First-principles data

[HISS] Ga dangling bond (backed by two As and one O) with Zn in place of the Ga near the interface of Al2O3 on cation-terminated In0.5Ga0.5As(001), 0.4 Å into the In0.5Ga0.5As from interface 1, its upper cation-terminated (001) face against Al2O3 (remark: one site in one model; a hybrid's energy for a metal is a doubtful reference; not checked against measurements): passivation reaction energy (negative if exothermic) exchanging atoms with hcp Zn and α-Ga (Fermi level at mid-gap of In0.5Ga0.5As) = -0.32 eV
[one-shot HSE06 on r2SCAN+rVV10 orbitals and geometries] unsupported 10-cation-layer ZrO2 (112) slab cleaved from the tetragonal P42/nmc phase, indices in the a, b, c = 3.6, 3.6, 5.2 Å setting, adsorbate-free (remark: not checked against measurements; it may have no barrier to the lower form; only metastable): surface energy γ (mean of both faces) = 1.53 J/m², energy with respect to the bulk monoclinic (P21/c) phase = 450.8 meV per cation
[r2SCAN+rVV10 with HSE06 band edges] 2H-MoSe2, I-for-Se substitution (remark: not converged with the cell's size; this method missed its lab check): donor level (+/0) above Ev = 1.06 eV, donor level (+/0) below Ec = 0.33 eV
[BEEF-vdW on rescaled rev-vdW-DF2 geometries] outward O diffusion at the Ni-terminated (100) facet of δ-Ni2Si, b < a < c, 1.9 × 10¹⁴ cm⁻² O, initial state the most stable site at 2.15–4.3 Å, final state the most stable site up to 2.15 Å deep (remark: not checked against measurements; a lower route may have been missed; not the effective barrier, as the route passes a lower minimum that would trap the atom): energy of the saddle point relative to the starting site, without zero-point energy = 1.06 eV
[transition-state theory with Eckart tunneling on ωB97M-V//ωB97X-D3(BJ)] gas-phase ligand exchange Ir(EtCp)(CO)2 + AlH3 → IrH(CO)2 + AlH2(EtCp) (remark: not checked against measurements; in ωB97M-V at 300 °C it's limited by the products' separation, so only an upper bound; one step's saddle wasn't found in DFT): log10 of the high-pressure-limit rate constant (cm³ molecule⁻¹ s⁻¹) at 100 °C = -23.6, log10 of the high-pressure-limit rate constant (cm³ molecule⁻¹ s⁻¹) at 200 °C = -20.0, log10 of the high-pressure-limit rate constant (cm³ molecule⁻¹ s⁻¹) at 300 °C = -17.8, log10 of the high-pressure-limit rate constant (cm³ molecule⁻¹ s⁻¹) at 400 °C = -16.9
[HSE06-D3(BJ)//r2SCAN+rVV10] α-cristobalite SiO2(101) with 4.9 F per nm², etch step (*O)3SiF + HF(g) + NH3(g) → (*O)2SiF2 + *OH + NH3(g) (HF breaking the Si-O back bond, with NH3 as the proton's relay), 1.63 nm² cell (remark: not checked against measurements): energy change on co-adsorbing the two unreacted molecules (negative means bound) = -1.01 eV, E_rxn (non-interacting products minus non-interacting reactants) = -0.26 eV, relative energy of the adsorbed product state (separated reactants = 0) = -0.69 eV, desorption energy of the gas-phase product = 0.43 eV
[DD-PBE0 on HSE06 geometries] 4H-SiC, Ir-for-Si substitution, 4H polytype, charge -1, spin 1, on the hexagonal site of Si, about Cs symmetry, nucleus: C with 4 Si at 1.87 to 1.89 Å, 4.77 Å from the atom with the most spin, mean of 2 alike (remark: the ground state is unsure): carbon-13 contact hyperfine coupling = 11.7 MHz, anisotropic ¹³C HFC A_aniso (A∥ = A_iso + 2A_aniso) = 0.87 MHz, net unpaired spin inside the atomic Voronoi polyhedron = 0.019 electrons
[r2SCAN+rVV10] hydroxylated bixbyite In2O3(111) with 3.4×10¹⁴ cm⁻² bridging OH groups, reaction O-H* + InMe2Cl → O-InMeCl* + CH4 (first ligand exchange), 1.78 nm² surface cell: interatomic distance of the newly created In-O bond in the reaction product = 2.08 Å